wurtzite aluminum nitride [P63mc], Se_N center, charge 0, spin 1/2, about Cs symmetry, nucleus: N with 4 Al at 1.88 to 1.89 Å, 1.89 Å from the atom with the most spin; HSE06 hybrid DFT; isotropic hyperfine parameter A_iso of ¹⁴N 24.9 MHz; axial part b of the ¹⁴N hyperfine interaction (A∥ = a_iso + 2b) 1.27 MHz; C_Q(¹⁴N) -0.46 MHz; nuclear quadrupole coupling asymmetry η 0.16; spin density integrated over the atom's Voronoi cell 0.036 electrons; PAW-sphere s spin population of the atom 0.008 electrons